monoclinic hafnium(IV) oxide (space group P2₁/c), complex of Ba on the Hf site and Sn on the Hf site (Ba_Hf–Sn_Hf), ground-state structure at each charge state q by DD-r²SCAN (remark: the supercell may bias an open shell's anisotropy; not checked against measurements) => lowest principal value of the elastic dipole tensor for q = -1, E_F = E_VBM (positive = expansive) 18.8 eV, intermediate principal component of the defect elastic dipole in charge state -1, Fermi energy at the valence-band maximum, positive for a defect that expands the host 24.9 eV, most positive principal value of the elastic dipole tensor for charge state -1, Fermi level pinned at the VBM (positive for an expansive defect) 37.9 eV
fourth transition state in the aqueous cleavage of the Si-N bond of Si(NHSiH3)2F-NHSiH3 (a cluster model of silicon nitride) by water (helped by acetic acid), 3 further explicit waters, etchant at 1 mol/L, associative path; at this point: Si-N breaks by B3LYP-D4/C-PCM => Si–N_LG distance (LG: leaving group) 2.732 Å, magnitude of the imaginary vibrational frequency 58 1/cm
adsorbed CH₃CH₂I on Mo(110) with preadsorbed C₆H₆ at 1.7 per nm², surface cell area 1.75 nm² by rev-vdW-DF2 => Bader net charge Q_ads -0.23 e, adsorbate-induced work function change -0.19 eV, top harmonic vibrational frequency of the adsorbed species 3065 1/cm
aluminium nitride (AlN), complex of Be on the Al site and Hf on the Al site (Be_Al–Hf_Al), ground-state structure at each charge state q by HSE06 (remark: not checked against measurements) => lowest principal value of the elastic dipole tensor for q = -1, E_F = E_VBM (positive = expansive) -2.7 eV, intermediate principal component of the defect elastic dipole in charge state -1, Fermi energy at the valence-band maximum, positive for a defect that expands the host 11.2 eV, most positive principal value of the elastic dipole tensor for charge state -1, Fermi level pinned at the VBM (positive for an expansive defect) 12.6 eV